Calculations on Al$_{4}$SbAs$_{3}$ (space group P$\bar{4}$3m, #215) with DD-RSH-CAM with spin-orbit coupling yield a calculated band gap of 1.33 eV.
Calculations on PdSiTe$_{2}$ (space group I$\bar{4}$2d, #122) with HSE06 yield a calculated band gap of 0.00 eV.
With HSE06, we obtain for Ni$_{2}$FeSbO$_{6}$ (space group R3, #146) a calculated band gap of 3.51 eV.
Calculations on InAlSe$_{2}$ (space group C2/c, #15) with HSE06 yield a calculated band gap of 1.66 eV.
Calculations on Ba$_{2}$LaAg$_{5}$Se$_{6}$ (space group C2/m, #12) with an optimally tuned hybrid with spin-orbit coupling yield a calculated band gap of 2.36 eV.
With HSE06, we obtain for La2MgSnO6 (space group P21/c) a calculated band gap of 5.87 eV.
Calculations on AlSbO3 (space group R-3) with an optimally tuned hybrid with spin-orbit coupling yield a calculated band gap of 4.75 eV.
Calculations on CoSbTe (space group Pmn21) with r²SCAN yield a calculated band gap of 0.00 eV.